{"formula": "α-cristobalite SiO₂(101) surface with 4.9 single silanols/nm²", "case": "etch step (*CH2)Si(CH3)3 + HF(g) + H2O(g) → *CH3 + H2O(g) + SiF(CH3)3(g) (HF breaking the last Si-C back bond, with H2O as the proton's relay), supercell cross-section 1.63 nm²", "xc": "HSE06-D3(BJ)//r²SCAN+rVV10", "calculated thin-slab bandgap (before the etch step, surface states included) [eV]": 6.50, "pre-reaction highest occupied energy level of the slab with respect to vacuum [eV]": -7.78, "lowest unoccupied level of the slab relative to the vacuum level before reaction [eV]": -1.28, "calculated Eg (thin slab with surface states, after the step, any gaseous product desorbed) [eV]": 7.56, "highest occupied energy level of the slab relative to vacuum after the reaction step and removal of any gaseous product [eV]": -8.83, "lowest unoccupied energy level of the slab relative to vacuum after the reaction step and removal of any gaseous product [eV]": -1.27}